First-principles data

With PBEsol, we obtain for the Ru impurity on the (100) surface of Cu (copper) [Fm-3m] (unreconstructed vicinal (9 -1 1) surface, steps along [011], terrace width 11.4 Å, one Ru per 7.6 Å of step length, Ru adatom at a terrace site) a perpendicular distance d⊥ above the bulk-terminated terrace of 1.49 Å and a shortest Ru-Cu interatomic distance of 2.39 Å.

With PBEsol, we obtain for the Cu impurity on the (0001) surface of Ru (ruthenium metal) [P6_3/mmc] (terrace adsorption of atomic Cu at the hcp hollow, line density 1/(8.1 Å) parallel to the close-packed B ledge (triangular riser), unreconstructed (01-19) vicinal face, terraces of mean width 10.5 Å bounded alternately by A and B ledges) a perpendicular distance d⊥ above the bulk-terminated terrace of 1.88 Å and a shortest Cu-Ru interatomic distance of 2.49 Å.